Formula, Symmetry, Theory, Free-carrier plasma frequency [eV], Fermi-surface rms average of vF [×10⁵ m/s], Bulk resistivity × electron mean free path [×10⁻¹⁶ Ω m²], Minimum plasma frequency [eV], ħω_p (max) [eV], Product of resistivity and electron mean free path along the most favourable axis [×10⁻¹⁶ Ω m²]
CoNi, "R-3m, no. 166", r²SCAN, 6.96, 4.67, 6.22, 6.30, 7.27, 5.48
V6Mn5Ru, "Immm, no. 71", r²SCAN, 3.89, 4.06, 14.7, 3.61, 4.05, 13.7
Au3InAl, "P21/m, no. 11", r²SCAN, 6.70, 11.1, 12.6, 6.26, 7.23, 11.1
La4SbTe7, P-4m2, r2SCAN+rVV10, 4.68, 12.8, 29.6, 0.20, 5.72, 19.8
holmium nickel borocarbide (HoNi2B2C), "I4/mmm, no. 139", r²SCAN, 4.77, 3.99, 9.90, 4.40, 4.94, 9.31
Cr2MnCo, "Pmmm, no. 47", r²SCAN, 2.91, 2.96, 19.6, 2.57, 3.11, 17.5
BaSrSn4, "P2/m, no. 10", r²SCAN, 1.08, 5.28, 246, 0.70, 1.27, 173
Y3Zr3Rh9Si2, P-62m, r²SCAN, 3.02, 4.59, 26.1, 1.68, 4.65, 11.7
Y2SnGe, "P21/m, no. 11", r²SCAN, 3.52, 5.20, 21.3, 1.77, 5.26, 9.41
Na3Sc3CrTe8, "R-3m, no. 166", r2SCAN+rVV10, 2.09, 5.47, 64.3, 0.19, 2.56, 43.0
Hf2ZrIr2In3, "Amm2, no. 38", r²SCAN, 3.30, 5.05, 24.5, 2.12, 4.84, 12.1
Rh5CuIn4, "P4/mmm, no. 123", r²SCAN, 3.75, 4.55, 18.7, 2.81, 4.14, 15.3
Sc10Ga3Sb3, "P-62m, no. 189", r²SCAN, 1.58, 1.94, 40.8, 1.25, 1.73, 35.5
TiRhIrPt, "Pmmm, no. 47", r²SCAN, 5.40, 6.14, 10.8, 5.14, 5.68, 9.87
Mg2Ga6Sn, "Imm2, no. 44", r²SCAN, 5.73, 8.72, 14.0, 4.76, 6.61, 11.0
RhZn5, Cmmm, r²SCAN, 6.63, 9.16, 10.5, 5.83, 7.73, 7.95
La3MgRh8, "R3m, no. 160", r²SCAN, 3.44, 3.85, 16.8, 3.07, 3.61, 15.3
Ga3Al5, "Fmmm, no. 69", r²SCAN, 11.82, 15.4, 5.63, 11.65, 11.93, 5.55
Y2PdGa2, "C2/m, no. 12", r²SCAN, 2.97, 3.78, 22.8, 1.70, 4.01, 13.1
La2ZrRh4Sb3, "P-4m2, no. 115", r²SCAN, 2.05, 2.13, 28.1, 1.45, 2.29, 22.4
V4ZnAlN2, "P-6m2, no. 187", r²SCAN, 2.31, 2.50, 25.4, 0.78, 2.77, 17.8
Rh3S8, "P21/c, no. 14", r²SCAN, 1.63, 2.29, 47.5, 1.33, 1.79, 42.5
Hf4ZnGaC2, "P-6m2, no. 187", r²SCAN, 4.29, 5.66, 15.9, 1.97, 5.06, 11.6
Ce2InGe2, "P4/mbm, no. 127", r²SCAN, 2.00, 2.57, 35.4, 1.37, 2.88, 18.8